Computed values

DFT (PBEsol) run on interfacial Cu at coincident Mo(110)/3C-SiC(111) (Si-terminated), one solute per 0.84 nm² of interface, lattice-matched at 6:5 surface cells with a 19.5° twist, mismatch strain of 2.3% and 0.2% taken up by SiC (remark: not checked against measurements; an idealized interface, with no sites tried inside the SiC) finished: minimum segregation energy over all sites, relative to a substitutional site in bulk Mo (negative if bound) = -0.40 eV